Simulation summary

With r2SCAN+rVV10, we obtain for the etch step *AlH + *H → AlH2(g) (the Al is an adatom, and takes H from the terrace) on (111) surface of aluminum carrying 0.9 H per nm² on the terrace (1.10 nm² cell) (remark: the saddle may be that of another motion) a r(Al-H) at the TS, bond formed of 3.41 Å, a length of the shortest of 3 scissile Al-H bonds in the transition-state geometry of 1.66 Å, an Al–H separation at the saddle point (longest of 3 bonds broken in the reaction) of 2.98 Å and an ω_imag at the TS, lower bound on its absolute value of 408 1/cm.

With r2SCAN+rVV10, we obtain for the reaction O-AlMe(OiPr)* → O-AlHMe* + Me2C=O (β-hydride elimination; following O-H* + AlMe2(OiPr) → O-AlMe(OiPr)* + CH4; the grafted Al is bonded to one O and one OH of the surface) on α-cristobalite SiO2(101) with 4.9 single silanols per nm² (1.63 nm² cell) a transition-state interatomic distance of the Al–H bond made in the reaction of 1.65 Å, a transition-state interatomic distance of the C–H bond broken in the reaction of 2.03 Å, a transition-state interatomic distance of the Al–O bond broken in the reaction of 1.87 Å and a νi(TS), lower bound of 292 1/cm.